Calculated properties

Calculations on the reaction O-[C5H13O2Si]* + MoF6 → O-MoF5* + [C5H13O2Si]F at a full inhibitor layer of trimethoxy(propyl)silane (bound by Si(nPr)(OMe)3 + H* → SiC5H13O2* + CH4O; 2.8 per nm²) on amorphous SiO2 with 4.1 OH/nm² (1.45 nm² cell, gas at 10 Pa) with transition-state theory on HSE06-D3(BJ)//r2SCAN+rVV10 (remark: not checked against measurements; an unconfirmed saddle; one patch of a glass that a learned potential made; the slab has a lower form; with estimated vibrations) yield a Arrhenius activation energy of the reaction from the adsorbed state (400 °C) of 1.68 eV, a log10 of the rate constant of the reaction from the adsorbed state in s⁻¹ (400 °C) of -0.2, a log10 of the reverse rate constant in s⁻¹ (400 °C) of 2.4 and a log10 of the reaction probability per collision (400 °C) of -14.6.